Computed values

Calculations on P for Si in the film (site 1, with 1 Ni and 3 Si as neighbours) at a contact of amorphous Ni0.50Si0.50 on Si, sample 3 with HSE06 with spin–orbit coupling yield an E_seg relative to the bulk of -1.07 eV and an electron SBH shift of -0.114 eV.

Calculations on In in a void of the film (site 1, with 2 Ti and 9 Si as neighbours) at a contact of amorphous Ti0.50Si0.50 on Si, sample 4 with r²SCAN (VASP, relaxed, spin orbit: False) yield an E_seg relative to the bulk of -0.693 eV, an electron SBH shift of 0.00118 eV and a dopant-induced volume change of 12.8 Å^3.

With r²SCAN (our DFT code, on VASP's structure), we obtain for B substituting for Si in atomic layer 1 of the interface between amorphous Ti0.50Si0.50 and Si (site 3, coordinated by 2 Ti and 3 Si, sample 15) an E_seg relative to the bulk of -0.419 eV and an electron SBH shift of -0.0622 eV.

Calculations on Ga substituting for Ge in plane 5 (site 3, 3 Ge and 1 Si neighbors) at the a-Ti0.50(Si,Ge)0.50/Si0.5Ge0.5 interface, sample 9 with r²SCAN (VASP, relaxed, k points: 6) yield an E_seg relative to the bulk of -0.278 eV, an electron SBH shift of 0.914 eV and a dopant-induced volume change of -1.53 Å^3.

With r²SCAN (VASP, relaxed), we obtain for substitutional As on Si site 2 (2 Ge and 2 Si neighbors) in layer 3 of the a-Ti0.50(Si,Ge)0.50/Si0.5Ge0.5 interface (sample 12) an E_seg relative to the bulk of -0.645 eV, an electron SBH shift of -0.831 eV and a dopant-induced volume change of 3.01 Å^3.

Calculations on As for Si in plane 2 (site 4, with 3 Ti and 3 Si as neighbours) at a contact of amorphous Ti0.50Si0.50 on Si, sample 17 with r²SCAN (VASP, relaxed, force limit: 0.01) yield an E_seg relative to the bulk of -0.683 eV, an electron SBH shift of -0.190 eV and a dopant-induced volume change of 3.38 Å^3.

With PET-MAD (a learned potential, unrelaxed), we obtain for Sb_Si in the film at the a-Ti0.33Si0.67/Si interface (sample 3, site 3, neighbors: 2 Ti, 4 Si) an E_seg relative to the bulk of 0.384 eV.

Calculations on P for Ge in plane 2 (site 3, with 1 Ge and 3 Si as neighbours) at a contact of amorphous Ti0.33(Si,Ge)0.67 on Si0.5Ge0.5, sample 3 with PET-MAD (a learned potential, unrelaxed) yield an E_seg relative to the bulk of -0.459 eV.

Calculations on Ga for Si in plane 2 (site 4, with 1 Ti and 4 Si as neighbours) at a contact of amorphous Ti0.50Si0.50 on Si, sample 15 with r²SCAN (our DFT code, on VASP's structure) yield an E_seg relative to the bulk of -0.874 eV and an electron SBH shift of 0.154 eV.

With r²SCAN (VASP, relaxed), we obtain for Se_Si in the film at the a-Ti0.50Si0.50/Si interface (wide sample 5, site 14, coordination: 5 Ti, 3 Si) an E_seg relative to the bulk of -1.46 eV, an electron SBH shift of -0.0272 eV and a dopant-induced volume change of 4.84 Å^3.

Calculations on substitutional S on Si site 1 (2 Ge and 2 Si neighbors) in layer 2 of the a-Ti0.50(Si,Ge)0.50/Si0.5Ge0.5 interface (sample 12) with PET-MAD (a learned potential, unrelaxed) yield an E_seg relative to the bulk of -0.724 eV.

With HSE06 with spin–orbit coupling, we obtain for S for Ge in plane 1 (site 4, with 2 Ti and 3 Ge as neighbours) at a contact of amorphous Ti0.50Ge0.50 on Ge, sample 3 an E_seg relative to the bulk of -2.20 eV and an electron SBH shift of -0.318 eV.

Calculations on In substituting for Si in the film (site 1, 2 Ge and 2 Si neighbors) of the amorphous Ti0.50(Si,Ge)0.50/Si0.5Ge0.5 contact (sample 11) with PET-MAD (a learned potential, unrelaxed) yield an E_seg relative to the bulk of -0.228 eV.

With r²SCAN (VASP, relaxed), we obtain for wide sample 9 of the contact of amorphous Ti0.50(Si,Ge)0.50 on Si0.5Ge0.5 with Ge replaced by C at plane 2, site 5 (3 Ge and 1 Si neighbours) an E_seg relative to the bulk of 0.374 eV, an electron SBH shift of 0.0262 eV and a dopant-induced volume change of -14.4 Å^3.

Calculations on substitutional B on Si site 1 (2 Ge and 2 Si neighbors) in layer 4 of the a-Ti0.50(Si,Ge)0.50/Si0.5Ge0.5 interface (sample 14) with PET-MAD (a learned potential, unrelaxed) yield an E_seg relative to the bulk of -0.0387 eV.

Calculations on Se for Si in plane 1 (site 1, with 4 Si as neighbours) at a contact of amorphous Ni0.50Si0.50 on Si, sample 3 with PET-MAD (a learned potential, unrelaxed) yield an E_seg relative to the bulk of -1.01 eV.

With PET-MAD (a learned potential, unrelaxed), we obtain for S substituting for Si in atomic layer 1 of the interface between amorphous Ti0.33Si0.67 and Si (site 2, coordinated by 2 Ti and 4 Si, sample 1) an E_seg relative to the bulk of -1.12 eV.

Calculations on the a-Ti0.50(Si,Ge)0.50/Si0.5Ge0.5 interface (wide sample 9) with one Si atom on the amorphous side (site 15, surrounded by 5 Ti and 2 Ge) replaced by Se with HSE06 with spin–orbit coupling (remark: the film changed) yield an E_seg relative to the bulk of -2.32 eV and an electron SBH shift of -0.0729 eV.

Calculations on Ga for Ge in the film (site 7, with 7 Ti and 1 Ge as neighbours) at a contact of amorphous Ti0.50Ge0.50 on Ge, sample 1 with r²SCAN (VASP, relaxed, datasets: semicore) yield an E_seg relative to the bulk of 0.427 eV, an electron SBH shift of 0.0174 eV and a dopant-induced volume change of 2.55 Å^3.

Calculations on the In-doped a-Ni0.50Si0.50/Si contact (sample 3, dopant on Si site 4 in plane 3, with 4 Si neighbors) with r²SCAN (VASP, relaxed, spin orbit: False) yield an E_seg relative to the bulk of -0.45 eV, an electron SBH shift of 0.313 eV and a dopant-induced volume change of 6.08 Å^3.

With PET-MAD (a learned potential, unrelaxed), we obtain for substitutional Al on Si site 10 (5 Pt neighbors) in the amorphous Pt0.50Si0.50 contact film on Si (sample 3) an E_seg relative to the bulk of -1.22 eV.

Calculations on Sb_Si at the a-Ti0.50(Si,Ge)0.50/Si0.5Ge0.5 interface (wide sample 1, layer 2, site 1, nearest neighbors: 3 Ge, 1 Si) with HSE06 with spin–orbit coupling yield an E_seg relative to the bulk of -1.06 eV and an electron SBH shift of -0.196 eV.

Calculations on P for Si in plane 1 (site 1, with 4 Si as neighbours) at a contact of amorphous Zr0.50Si0.50 on Si, sample 3 with PET-MAD (a learned potential, unrelaxed) yield an E_seg relative to the bulk of -0.264 eV.

Calculations on Sn for Si in the film (site 4, with 7 Ti and 3 Si as neighbours) at a contact of amorphous Ti0.50Si0.50 on Si, sample 3 with PET-MAD (a learned potential, unrelaxed) yield an E_seg relative to the bulk of 1.46 eV.